Calculated properties

InGaZnO4 quenched into the amorphous state at 270 K ps⁻¹, O atom (bonded to 1 In and 2 Ga; 3.12 Å from the defect) at interstitial H (charge -1; as a hydroxyl; nearest metals In at 2.5 Å, In at 2.5 Å, In at 2.8 Å, Zn at 2.8 Å and In at 3.0 Å) by HSE06 on r2SCAN geometries (remark: such values missed their lab check; a learned potential made the glass; metals trap two of the electrons, and in HSE06 such forms are almost never as stable as charge +1) -> oxygen-17 quadrupolar coupling C_Q 6.93 MHz